Calculated properties

At the transition-state theory on HSE06-D3(BJ)//r²SCAN+rVV10 level, the reaction OH* + aniline → NHPh* + H2O on Cu2O(100) with 5.6×10¹⁴ cm⁻² bridging OH (copper native oxide model) (1.43 nm² cell, gas at 10 Pa) (remark: not checked against measurements) shows an E_a for desorption of the gaseous product (Arrhenius, 250 °C) of 0.41 eV and a log10 of the rate coefficient for desorption of the gaseous product in s⁻¹ at 250 °C of 11.6.